First-principles data

## NiPSc2 [No. 11]
r²SCAN results
volume: 16.8 Å³/atom

## Cr6BC3 [Amm2]
r²SCAN results
volume: 9.2 Å³/atom

## H3NiTi [No. 63]
r²SCAN results
volume: 6.8 Å³/atom

## PaCm4O10 [No. 139]
r²SCAN results
volume: 13.3 Å³/atom